r2SCAN + Landauer transport gives the Σ25 (534)[11-2] symmetric tilt grain boundary in CsCl-type RuAl (remark: this method missed its lab check on pure metals' clean boundaries) a specific resistance, ↑ spin channel only of 2.48 fΩ m² and a specific resistance, ↓ spin channel only of 2.30 fΩ m².
PBEsol + Landauer transport gives Mn at the interface of a Σ13 (320)[001] symmetric tilt bicrystal of fcc Cu (substituting for Cu, 1.45 solute atoms per nm²) (remark: the same calculation in r2SCAN missed its lab check on pure metals' clean boundaries; what a magnetic solute adds depends strongly on the functional; may not be converged) a specific resistance, ↑ spin channel only of 0.252 fΩ m² and a specific resistance, ↓ spin channel only of 0.463 fΩ m².
PBEsol + Landauer transport predicts that manganese at the Σ5 [001](310) symmetrical tilt grain boundary in fcc rhodium (substituting for Rh, 1.09 solute atoms per nm²) (remark: the same calculation in r2SCAN missed its lab check on pure metals' clean boundaries; what a magnetic solute adds depends strongly on the functional; may not be converged) has a specific resistance, ↑ spin channel only of 1.08 fΩ m² and a specific resistance, ↓ spin channel only of 1.05 fΩ m².